Simulation summary

monoclinic GeSiO$_{4}$ (001) (space group P2$_{1}$, No. 4), 21.4 Å film / HSE06@PBE / CBM depth below vacuum: 5.0 eV
orthorhombic RbCsO$_{2}$ (100) (space group Imm2, No. 44), 4.2 Å film / HSE06@PBE / CBM depth below vacuum: 0.8 eV